Task: estimate the derived from AMSET without the carriers' screening of phonons (r²SCAN's bands fitted to HSE06's, with spin-orbit coupling), and from the phonons' Boltzmann equation (r²SCAN) result for Al4C2SeS in I-4.
Answer: peak figure of merit with holes at 900 K for the lattice scaled from 300 K 0.205